Simulation summary

formula & symmetry & functional & computed energy band gap [eV] \\
\hline
ScAg$_{2}$In$_{4}$ & P4/mmm & HISS & 0.00 \\